At the ωB97M-V//r²SCAN+rVV10 level, the reaction [C6H4N3]* + Hf(NMe2)4 → NMe2* + [C6H4N3]Hf(NMe2)3 (Hf(NMe2)4 = tetrakis(dimethylamido)hafnium) at a full inhibitor layer of benzotriazole (bound by benzotriazole + NH2* → C6H4N3* + NH3; 3.4 per nm²) on amorphous Si3N4 with 4.3 NH2 and 4.3 NH per nm² (1.16 nm² cell) (remark: not checked against measurements; from a constrained structure, not a true saddle; its edge-sharing tetrahedra may be unusually reactive; one patch of a glass that a learned potential made; the slab has a lower form) shows an apparent barrier (transition state vs. separated reactants) of 2.12 eV and an energy barrier with respect to the adsorbed state of 2.98 eV. At the rev-vdW-DF2//r²SCAN+rVV10 level, the reaction RuCp2 → C10H9Ru* + H* (by C-H scission; RuCp2 = bis(cyclopentadienyl)ruthenium) at a full inhibitor layer of 3-hexyne (bound by hexyne → C6H9* + ½ H2; 2.7 per nm²), less one molecule per cell, on bare copper(111) (1.48 nm² periodic slab model) (remark: not checked against measurements; an unconfirmed saddle; the inhibitors move aside, over an unknown barrier) shows an apparent barrier (transition state vs. separated reactants) of 0.70 eV, an energy barrier with respect to the adsorbed state of 1.44 eV and an inhibitor-induced shift in transition-state energy (inhibited minus uninhibited surface, each at its best site) of 0.24 eV. According to RPBE//r²SCAN+rVV10, the reaction SiH2(NEt2)2 → C8H21N2Si* + H* (by C-H scission; SiH2(NEt2)2 = bis(diethylamino)silane) on bare molybdenum(110) (1.12 nm² periodic slab model) (remark: r2SCAN+rVV10 missed its lab check on barriers) has an apparent barrier (transition state vs. separated reactants) of -0.40 eV. According to rev-vdW-DF2//r²SCAN+rVV10, the reaction [C2H6N]* + Mo(C6H6)2 → [C2H6N]Mo(C6H6)* + C6H6 at a full inhibitor layer of bis(dimethylamino)dimethylsilane (bound by SiMe2(NMe2)2 → SiC4H12N* + C2H6N*; 1.1 per nm²), less one molecule per cell, on clean TiN(100) (1.78 nm² periodic slab model) (remark: not checked against measurements; a structure isn't fully relaxed; from a constrained structure, not a true saddle; its electronic state is in doubt) has an apparent barrier (transition state vs. separated reactants) of 1.56 eV. At the optB88-vdW//r²SCAN+rVV10 level, the reaction [C4H7O2]* + HfCl4 → Cl* + [C4H7O2]HfCl3* at a full inhibitor layer of butanoic acid (bound by nPrCOOH → C4H7O2* + ½ H2; 6.3 per nm²) on bare ruthenium(0001) (1.57 nm² periodic slab model) (remark: not checked against measurements; from a constrained structure, not a true saddle) shows an apparent barrier (transition state vs. separated reactants) of 3.73 eV and an energy barrier with respect to the adsorbed state of 4.19 eV. At the ωB97M-V//r²SCAN+rVV10 level, the reaction [C2H3O2]* + Hf(OtBu)4 → OtBu* + [C2H3O2]Hf(OtBu)3 (Hf(OtBu)4 = tetrakis(tert-butoxo)hafnium) at a full inhibitor layer of acetic acid (bound by AcOH + OH* → C2H3O2* + H2O; 3.4 per nm²), less one molecule per cell, on amorphous SiO2 with 4.1 OH/nm² (1.45 nm² periodic slab model) (remark: not checked against measurements; one patch of a glass that a learned potential made; the slab has a lower form) shows an apparent barrier (transition state vs. separated reactants) of -0.52 eV, an energy barrier with respect to the adsorbed state of 0.70 eV, a reaction energy from the separated reactants to the adsorbed products of -0.64 eV and a ΔE, separated reactants → separated products of -0.58 eV. According to r²SCAN on r²SCAN+rVV10 geometries, the reaction Si-OH + H2O → Si-OH + H2O of one molecule with one Si-OH bond in a-SiO2 (1 OH per 6 Si, Si36O75H6 supercell) (attack on the Si of one SiO4 unit, at a 1.62 Å bond selected for a low-lying product, leaving O attached to 1 H and 1 Si at an angle of 116°) (remark: barely checked against measurements; the glass is a bond-switching model; probably about 0.2 eV too low, to judge by coupled cluster on molecules; leaves out any barrier to the bond's final parting) has a reaction barrier measured from the free molecule and the empty glass of 1.04 eV and an energy barrier relative to the most stable pre-reaction complex at the bond of 0.92 eV. According to rev-vdW-DF2//r²SCAN+rVV10, the reaction Ru(tmm)(CO)3 → Ru(tmm)(CO)2* + CO* (Ru(tmm)(CO)3 = tricarbonyl(trimethylenemethane)ruthenium) at a full inhibitor layer of butanal (bound by butanal → C4H7O* + ½ H2; 4.0 per nm²), less one molecule per cell, on bare tungsten(110) (1.48 nm² periodic slab model) (remark: not checked against measurements; the inhibitors move aside, over an unknown barrier; the top may be a constrained point on the way into the layer) has an apparent barrier (transition state vs. separated reactants) of 0.56 eV and an inhibitor-induced shift in transition-state energy (inhibited minus uninhibited surface, each at its best site) of 5.48 eV.